the intermediate in the aqueous oxidation of the Si-P bond of SiH2(OH)-PH2 (a cluster model of phosphorus-doped silicon) by HO2⁻, 3 further explicit waters, etchant at 1 mol/L, multistep oxidation; at this point: adduct by ωB97M-V/SMD//B3LYP-D4 => Wiberg index of the scissile Si–P bond to the leaving group 0.71, IAO charge on the central Si atom 1.11 e, IAO charge on the leaving P -0.36 e
fifth transition state in the aqueous oxidation of the Si-P bond of SiH2(OH)-PH2 (a cluster model of phosphorus-doped silicon) by peracetic acid, 3 further explicit waters, etchant at 1 mol/L, multistep oxidation; at this point: Si-P breaks and 2 H transfers by ωB97M-V/SMD//B3LYP-D4 => Wiberg index of the scissile Si–P bond to the leaving group 0.59, IAO charge on the central Si atom 1.12 e, IAO charge on the leaving P 0.84 e